crystal, system, functional, remark, lowest-energy charge state with the Fermi level at the Si0.75Ge0.25 valence band edge [e], "q(E_F = E_CBM), Si0.75Ge0.25 [e]"
Si vacancy with added H near the interface of pseudomorphic Si0.75Ge0.25 on Si(001), "Si0.75Ge0.25 side of interface 1, d = 3.4 Å", DFT-HSE06, one site in one model; shallow levels aren't counted, 0.00, -1
"substitutional Ti on the Si sublattice with added H, near the interface of HfO2/SiO2 on Si0.75Ge0.25(001) with the in-plane lattice constant of Si", "d = 3.2 Å into Si0.75Ge0.25, measured from interface 1 (SiO2 on the upper (001) face of Si0.75Ge0.25)", HISS, one site in one model; shallow levels aren't counted; the passivant doesn't stay bonded at the defect; includes a wider rearrangement of the stack, 1, -1
germanium vacancy (V_Ge) near the interface of SiO2 with (110)-oriented Si0.75Ge0.25 biaxially strained to match silicon, "d = 2.8 Å from interface 1 into Si0.75Ge0.25, NN: 4 Si", DFT-HSE06, one site in one model; shallow levels aren't counted; the defect moves or rebonds away from this site; includes a wider rearrangement of the stack; its rebonding leaves an atom further out short of a bond, 0.00, -3